Lu2YLa3Se3S3 in Cm, no. 8 / optB86b-vdW (remark: doubtful: it includes the strain energy of another functional's geometry) / energy relative to the composition-weighted average of LaYSeS and LaLuSeS in their R3m forms: 1.216 meV atom⁻¹